First-principles data

tetragonal ScNi2Si3 (I4/mmm, tetragonal) by r²SCAN (remark: metallic, and in good metals electrons carry most of the heat) => Wiedemann–Franz estimate of the electron thermal conductivity in PBEsol at 300 K 30.00 W/m·K, Debye sound velocity 4.60 km/s, maximum sound velocity over all directions 7.68 km/s, slowest speed of sound in any crystal direction 3.67 km/s, polycrystalline acoustic impedance 35.7 MRayl, Cahill's glass limit of the phonon thermal conductivity at 300 K 1.20 W/m·K